Calculated properties

CH₃CHCH₃ adsorbed on the (010) surface of NiSi with mixed Ni/Si termination (lattice parameters b < a < c) was studied in rev-vdW-DF2, where its shortest bond from adsorbate C to surface Si equals 1.94 Å and its C-C bond length within the adsorbate equals 1.53 Å.